Computed values

According to B3LYP-D4/C-PCM, the second transition state in the aqueous cleavage of the Si-N bond of Si(OPO(OH)2)(OH)2-NHSiH3 (a cluster model of nitride in phosphoric acid) by two HF (3 further explicit waters, etchant at 1 mol/L, its parts already together, associative path; at this point: H transfer) has a r(Si–N_leaving) of 1.791 angstrom and a magnitude of the imaginary wavenumber of 754 cm^-1.

At the DFT-r2SCAN level, a Ga atom (neighbours O at 1.83, 1.85, 1.86 and 1.98 Å; nearest metal Zn at 3.01 Å; 3.7 Å from the defect) at interstitial H (charge +1; as a hydroxyl; nearest metals Ga at 2.4 Å, Zn at 2.4 Å, Ga at 3.0 Å, Zn at 3.1 Å and Zn at 3.5 Å) in amorphous Ga-Zn oxide (Ga:Zn = 1:1) (remark: such values missed their lab check; a learned potential made the glass) shows a quadrupole interaction constant C_Q of the ⁷¹Ga nucleus of 22.4 MHz and an EFG tensor asymmetry of 0.66.

According to r2SCAN with semicore states, a Ga atom (bonded to 5 O at 1.87 to 2.13 Å) in amorphous In-Ga mixed oxide with a molar In-to-Ga ratio of 2:1 (pristine, quenched model 6) (remark: such values missed their lab check; a learned potential made the glass; the sign means little, as η is near 1) has a quadrupole interaction constant C_Q of the ⁷¹Ga nucleus of -19.6 MHz.

At the harmonic transition-state theory on RPBE//rev-vdW-DF2 level, the surface step Ir(CH2CHCH2)(CO)3* + O* → Ir(CH2CHCH)(CO)3* + OH* on an Ir(111) slab carrying 7.4 preadsorbed O atoms per nm² (lateral cell area: 1.61 nm²) (remark: a ligand is bound by another atom than usual; an adsorbed state may be short-lived; the barrier may be far too high, as the path may not begin at the reactant's lowest pose; may be too fast, as any rise to the separated fragments isn't counted) shows a common logarithm of the rate constant of the forward reaction in s⁻¹ per site, at 200 °C and unit coverages of -4.3, a common logarithm of the rate constant of the forward reaction in s⁻¹ per site, at 300 °C and unit coverages of -1.1 and a common logarithm of the rate constant of the forward reaction in s⁻¹ per site, at 400 °C and unit coverages of 1.1.

At the PBEsol on HSE06 geometries level, fluorine incorporated on the nitrogen sublattice neighboring aluminum incorporated on the gallium sublattice in gallium nitride (GaN) (charge +1, spin 1/2, about Cs symmetry, nucleus: Al with 1 F at 1.81 Å and 3 N at 1.85 to 1.86 Å, part of the defect, 3.56 Å from the atom with the most spin) (remark: this charge is never the stable one) shows a ²⁷Al nuclear quadrupole coupling constant (NQCC) of 17.4 MHz and a Voronoi spin population of the atom of 0.006 electrons.

According to LDA on rescaled PBEsol geometries, the step along [011] on the (100) surface of cubic nickel (Ni) (Fm-3m, #225) (no reconstruction, monolayer-high) (remark: the same calculation in r2SCAN+rVV10 missed its lab check) has an isolated-ledge energy per unit length extrapolated from vicinal surfaces with 3.7–13.5 Å wide terraces of 89.4 meV/Å.

According to DFT-r2SCAN, Rh on Si's site at the perfect screw dislocation in cubic silicon (Si) (Fd-3m, #227) (Burgers vector 1/2⟨110⟩, line along ⟨110⟩, core structure: glide set, reconstructed with a double period, one defect per 15.4 Å of line) (remark: not checked against measurements) has a charge transition level ε(+1/0) in the bulk, relative to the VBM of 0.43 eV and a charge transition level ε(0/-1) in the bulk, relative to the VBM of 0.72 eV.

At the DFT-PBEsol level, In at the coincidence interface of Mo(110) with Ta-terminated WC-type TaN(0001) (one solute atom per 1.05 nm², matched at 15:14 surface cells, rotated by 0.4°, TaN strained by 1.4% and -0.7%) (remark: the same calculation in r2SCAN missed its lab check; an idealized interface, with no sites tried inside the TaN) shows a change in Griffith work of interfacial separation per solute atom (Rice-Wang, negative if embrittling), solute on the TaN fracture surface of -1.20 eV.

At the DFT-HSE06 level, F on O's site next to Zr on La's site in hexagonal La2O3 (P-3m1) (charge -1, spin 1/2, on the O site with 6 La at a mean 2.73 Å, about C1 symmetry, nucleus: O with 4 La at 2.31 to 2.38 Å, 2.38 Å from the atom with the most spin) (remark: the cell is far too small for this state) shows a ¹⁷O A-tensor eigenvalue of smallest magnitude of 1.48 MHz, a ¹⁷O principal hyperfine coupling constant (middle by magnitude) of 1.61 MHz, a largest-magnitude principal value of the ¹⁷O hyperfine tensor of -9.72 MHz and a core correction A1c to the ¹⁷O Fermi-contact hyperfine coupling of 2.65 MHz.

According to DFT-HSE06, tetragonal P42/nmc HfO2 with Ho substituting 12.5% of the cation sites and charge-compensating vacancies on 3.12% of the O sites (zero pressure, one Hf28Ho4O62 SQS) (remark: not checked against measurements; the tetragonal cell is distorted, and is tetragonal only on average) has a smallest of the three pseudocubic lattice parameters of 5.116 angstrom, an intermediate pseudo-cubic cell parameter of 5.120 angstrom and a longest pseudocubic axis of 5.137 angstrom.

According to LAK on r2SCAN geometries, an O atom (bonded to 2 In and 1 Ga; 3.49 Å from the defect) at an O vacancy (charge +2; the missing O was bonded to 1 In and 2 Ga; nearest metals In at 1.8 Å, Ga at 2.2 Å, Ga at 2.5 Å, In at 3.2 Å and Ga at 3.5 Å) in amorphous oxide with a metal composition of In:Ga:Zn = 1:4:1 (remark: such values missed their lab check; a learned potential made the glass; includes a lasting rearrangement of the glass) has a C_Q (e²qQ/h) of ¹⁷O of 4.81 MHz.

At the harmonic transition-state theory on rev-vdW-DF2 level, the reaction Ru(C2H5)Cp(CO)2* → Ru(C2H5)Cp(CO)* + CO* on Ru(0001) precovered with 10.1 O per nm² (1.59 nm² cell) (remark: this method missed its lab check on clean surfaces' barriers; may be too fast, as any rise to the separated fragments isn't counted) shows a log10 k_fwd (s⁻¹) at 200 °C of 11.8, a log10 k_fwd (s⁻¹) at 300 °C of 11.9 and a log10 k_fwd (s⁻¹) at 400 °C of 12.0.

At the PBEsol on HSE06 geometries level, cobalt incorporated on the aluminum sublattice in aluminum nitride (AlN) (-1 charge state, S = 3/2, near-C3v symmetry) shows a total spin-up minus spin-down population of the Al atoms of 0.11 electrons, a total spin-up minus spin-down population of the Co atoms of 2.39 electrons and a total spin-up minus spin-down population of the N atoms of 0.50 electrons.

At the HSE06-D3(BJ)//r2SCAN+rVV10 with a ωB97M-V cluster correction level, the etch step (*N)3SiF + HCl(g) → (*N)2SiClF + *NH (HCl breaking the Si-N back bond) on a-Si3N4 surface model with 4.3 NH2 sites and 4.3 NH sites per nm² (Si site with initial bond lengths Si-F 1.61 Å and Si-N 1.74, 1.74, 1.75 Å, breaking the 1.74 Å bond, 1.16 nm² cell) (remark: not checked against measurements; a proton is already shared or passed in the adsorbed state; one patch of a glass that a learned potential made; one site of one small amorphous model; the surface is metastable, as it has a lower form) shows an initial-state adsorption energy Ead (negative for binding) of -0.99 eV.

According to DFT-r2SCAN, tetragonal (P42/nmc) ZrO2 with Si on 3.12% of the cation sites and Ce on 3.12% of the cation sites (stress-free, one quasi-random Zr30SiCeO64 cell) (remark: the same calculation in r2SCAN+rVV10 missed its lab check) has an energy relative to the polar orthorhombic Pca2_1 phase of -24.6 meV per formula unit.

According to PBEsol on HSE06 geometries, Zn on Al's site next to a vacancy of Al in α-Al2O3 (R-3c) (charge -2, spin 1, about C1 symmetry, nucleus: Al with 6 O at 1.80 to 2.06 Å, 1.87 Å from the atom with the most spin) has a ²⁷Al nuclear quadrupole coupling constant (NQCC) of 1.34 MHz and a Voronoi spin population of the atom of -0.003 electrons.

According to rev-vdW-DF2//r2SCAN+rVV10, the reaction CoBr* + Cl* → CoClBr(g) at the added Co atom (originally bonded to 4 Cl) on CoCl2(10-14) with an extra CoCl2 formula unit (A = 1.49 nm² per surface cell) (remark: not checked against measurements) has a desorption energy of the volatile etch product of 1.29 eV.

At the HISS level, interstitial H near the interface of Al2SiO5 on GaN(0001) (2.8 Å into the amorphous Al2SiO5 from interface 2, the N face, (000-1), of GaN against Al2SiO5, bonded to 1 O at charge +1, bonded to 1 Al at charge -1, Fermi level at the VBM of GaN, against H2 molecules) (remark: one site in one model; not converged with the cell's size; not checked against measurements) shows an E_f (q = -1) of 4.09 eV.

According to r2SCAN ΔSCF on r2SCAN+rVV10 geometries, an O atom (in O2; bonded to O, and to Ge of the surface; one of 2 alike) of reacted O2 (inserted into a surface Ge-Ge bond) on Ge(100)-(2×1), with one OH and one H on each dimer, and every OH on the same side of the row (coverage 0.78 per nm²) (remark: not checked against measurements; other products may be lower; less sure, as electrons probably drifted into a level that the hole pulls down) has an O 1s chemical shift referenced to the oxygen atom bonded to 2 H in the free H2O molecule of -3.89 eV and a screening term in ΔEB(O 1s) relative to O bound to 2 H in H2O(g) of -5.07 eV.

According to HSE06 on r2SCAN geometries, an O atom (neighbours Ga at 1.88 Å (which has 3 O), Zn at 1.95 Å (5 O), Zn at 2.06 Å (4 O), In at 2.18 Å (6 O); 2.83 Å from the defect) at an O vacancy (charge +1; the missing O was bonded to 3 Ga; nearest metals Ga at 1.8 Å, Ga at 1.9 Å, Ga at 2.2 Å, Zn at 2.8 Å and Ga at 3.5 Å) in amorphous oxide with a metal composition of In:Ga:Zn = 1:2:1 (remark: a learned potential made the glass; this form is never the stable one in HSE06) has a s-projected atomic spin population (PAW sphere) of 0.007 electrons and a p-orbital spin population in the atom's PAW sphere of 0.049 electrons.

At the rev-vdW-DF2 level, CH3I adsorbed on Si-terminated ZrSi2(021) (axes c < a < b) (remark: this method missed its lab check) shows an adsorption energy ΔE_ads (exothermic negative) of -0.74 eV and an energy of formation from CH4(g), HI(g) and H2(g) of -0.08 eV.

At the RPBE on r2SCAN geometries level, Os on Pt's site in PtAl2 (Fm-3m) (rich limits set by the pure elements or spontaneous vacancies, ignoring other compounds) (remark: not checked against measurements) shows a heat of solution of bulk osmium at the Pt-rich limit of 2.08 eV and a heat of solution of bulk osmium at the Al-rich limit of -0.56 eV.

According to DFT-r2SCAN, an In atom (bonded to 5 O; 3.26 Å from the defect) at interstitial H (charge -1; as H on metal; nearest metals Zn at 1.6 Å, Ga at 1.7 Å, Zn at 3.0 Å, Ga at 3.2 Å and In at 3.3 Å) in a-InGaZnO4 obtained at a quenching rate of 3 K ps⁻¹ (remark: such values missed their lab check, which had only other elements; a learned potential made the glass; usually not the lowest form at this charge) has a C_Q(¹¹⁵In) of 178 MHz and an EFG tensor asymmetry of 0.57.

According to r2SCAN+rVV10 on rescaled rev-vdW-DF2 geometries, N diffusion into the Si-terminated (112) surface of tetragonal WSi2 (initial state: most stable subsurface site down to 2.15 Å, final state: most stable site 2.15–4.3 Å deep, moving atom: the most weakly adsorbed of 8 N per cell (9.7 nm⁻²), others remain adsorbed) (remark: not checked against measurements; the layer reconstructs the surface, and other reconstructions may be lower) has an Ea (overall, without ZPE) of 3.36 eV.

At the r2SCAN+rVV10 on rev-vdW-DF2 geometries level, an ordered monolayer of the sulfonic acid C18H38O3S (R-SO3H → RSO3* + ½ H2, R = octadecyl) on bare NiAl(110) (4.33 molecules per nm², 1 per cell) (remark: this kind of calculation missed its lab check; such changes were mostly too negative) shows a ΔWF upon coating of -1.49 eV.

At the r2SCAN+rVV10 on rescaled rev-vdW-DF2 geometries level, Pd in place of one Rh atom 1.2 Å below the Rh(110) surface (remark: the same calculation in rev-vdW-DF2 missed its lab check on pure metals) shows an E_f(Pd_Rh) with respect to solid Pd and Rh of 0.21 eV and a ΔE_seg (this site minus the equivalent site at 5.2 Å depth) of -0.09 eV.

At the binary-encounter-Bethe (BEB) theory on Hartree-Fock orbitals with an ωB97M-V threshold level, gaseous InMe2(NHtBu) (name: (tert-butylamido)dimethylindium) (remark: this method missed its lab check) shows a total electron-impact ionization cross section at the peak of 23.2 Å².

At the PBEsol ΔSCF on r2SCAN+rVV10 geometries level, a C atom (bonded to 3 H and N; one of 6 alike) of intact adsorbed HfCp(NMe2)3 on monoclinic HfO2(001) hydroxylated to 7.6 bridged OH groups/nm² (0.95 nm⁻² coverage) (remark: its lab check passed, but had no case like this; partly dissociated, with a bond stretched by over 18%; at best metastable, as a reacted form is lower) shows a binding energy Eb of the carbon 1s level with respect to the vacuum level of the surface without adsorbates (calibrated to one measured line) of 290.20 eV.

According to r2SCAN+rVV10//rev-vdW-DF2, the reaction SiHBr2* → SiBr2* + H* on Si-terminated Mo5Si3(110) (remark: not checked against measurements) has a reaction energy with each species adsorbed separately of -0.14 eV.

According to harmonic transition-state theory on RPBE//rev-vdW-DF2, Si2H6* dissociation to SiH3SiH2* + H* on the (110) face of Si-terminated Mo3Si carrying 3.0 CO per nm² (lateral cell area: 1.35 nm²) (remark: an adsorbate has partly split; the saddle has no imaginary mode on a rigid slab) has a log10 k_fwd (s⁻¹) at 200 °C of 12.3, a log10 k_fwd (s⁻¹) at 300 °C of 12.4, a log10 k_fwd (s⁻¹) at 400 °C of 12.4 and a 300 °C reverse rate constant per site at unit coverages, log10(k/s⁻¹) of 9.8.

According to DFT-r2SCAN, Pb-doped In2O3 (Ia-3, 4.8×10²⁰ cm⁻³, 1.56% of In sites substituted) (dopants: neutral and periodic, site neighbors: 6 O, lattice: undoped r2SCAN, site symmetry: 2, SOC: off) (remark: the same calculation in HSE06 missed its lab check; another form is close in energy, and other methods may prefer it; the Fermi level is uncertain) has an EF relative to the VB edge of 2.239 eV and an energy upshift ΔE of the fundamental absorption edge of 0.601 eV.

According to DFT-PBEsol, NaCl (Fm-3m) (in tension along [111], other stresses relaxed) has a Cauchy stress at 15% tensile strain of 5.18 GPa, a Cauchy stress at 17.5% tensile strain of 6.04 GPa and a Cauchy stress at 20% tensile strain of 6.88 GPa.